First-principles data

Q: What does optB88-vdW//rev-vdW-DF2 give for the elementary step MoF6* + Al* → MoF5* + AlF* on Mo(110) (remark: this method puts whole depositions too far uphill; an adsorbed state has a lower form, perhaps behind a barrier)?
A: The reaction energy (each species adsorbed separately) is -2.48 eV.

Task: estimate the PBEsol ΔSCF on r2SCAN geometries result for the N vacancy in sinoite (Si2N2O) (charge +1, atom: Si with 1 O at 1.61 Å and 2 N at 1.71 to 1.72 Å, 1.7 Å from the defect) (remark: such values missed their lab check; the frozen core may make Si's shifts 10 to 20% too large).
Answer: core-level Si 2p binding-energy shift (relative to the perfect crystal) 0.72 eV

Q: What does DFT (r2SCAN) give for a Ga atom (bonded to 4 O at 1.82 to 1.89 Å) (the lower in coupling of 2 such) in amorphous 2:2:1 indium-gallium-zinc oxide (non-defective cell, melt-quench realization 1) (remark: such values missed their lab check; a learned potential made the glass)?
A: The quadrupole coupling C_Q of ⁷¹Ga is -20.4 MHz and the field-gradient asymmetry η is 0.83.

Task: estimate the ωB97X-D3(BJ) result for gaseous Ru(allyl)Br⁻ (doublet, anion of: (allyl)bromoruthenium).
Answer: Hirshfeld charge on the Ru atom 0.09 e, Hirshfeld charge on the allyl ligand -0.57 e, Hirshfeld charge on the Br atom -0.52 e, Hirshfeld spin population on the Ru atom 1.00, Hirshfeld spin population on the allyl ligand -0.01 and Hirshfeld spin population on the Br atom 0.01